formula; space group; method; formation energy per atom [eV atom⁻¹]; measured
Ge2NbO6; Pc; r2SCAN; -2.13; -
Mo3Ni3P2S; P-62m; r2SCAN; -0.44; -
Cs2ReF6 (cesium hexafluororhenate(IV)); P-3m1; r2SCAN; -2.80; -
SrY2SnTe2; P-3m1; r2SCAN; -1.51; -
Ge2IrO6; Pmn21; r2SCAN; -1.48; -
NiW2O6; P21/c; HSE06; -1.92; -
GeNbO4; P21/c; r2SCAN; -2.28; -
Cu3AlAs2; P-4m2; r²SCAN+rVV10; 0.00; -
niobium rhenium zinc silicide (Nb4ReZnSi9); C2; r2SCAN; -0.43; -
GeSeS; P-4; r²SCAN+rVV10; -0.35; -
copper oxide (Cu11O6); P21/c; r2SCAN; -0.46; -
tungsten nickel phosphide (WNi3P4); P-6m2; r²SCAN+rVV10; -0.43; -
Cu2HfO4; I41/a; r²SCAN+rVV10; -2.08; -
CaMgO2 (calcium magnesium oxide); Pmn21; r2SCAN; -3.02; -
lithium copper oxide (Li2Cu2O3); P21/m; r2SCAN; -1.30; -
Li22Cu4O13; I4/m; r2SCAN; -1.67; -
Pd-Ag-Ga compound PdAgGa2; P21; r2SCAN; -0.28; -
copper tungsten oxide (Cu3WO5); Pc; r²SCAN+U; -1.28; -
titanium cobalt zinc carbide (Ti8Co2ZnC8); I4/mmm; r2SCAN; -0.79; -
U3Si (triuranium silicide); P42/mmc; r2SCAN; 0.01; U3Si (I4/mcm): formation enthalpy -22 kcal/mol, or -0.239 eV/atom (298 K)
Mg2(SO4)S; I41/amd; r²SCAN+rVV10; -1.79; -
Na-Ga-Sn compound NaGaSn7; R3m; r²SCAN+rVV10; -0.05; -
La-Cr-Sn compound LaCr3Sn; P21/m; r2SCAN; -0.30; -
YCuS2; I-42d; r2SCAN; -1.38; -